compound  symmetry  functional  result
CsNp2O7  P4/mmm  the learned potential PET-OMATPES, at its own relaxed structure and not DFT's  mean atomic volume of the MLFF-optimized structure 18.21 A^3/atom; MLIP formation energy (MLIP-relaxed structures) -2.727 eV per atom; ΔE_MLIP vs. competing phases (all phases MLIP-relaxed) 55 meV/atom
lithium rhenium chloride Li2ReCl6  C2/m  r²SCAN+rVV10  mass density 3.51 g cm⁻³; energy relative to competing phases 90 meV/atom; cohesive energy 3.48 eV per atom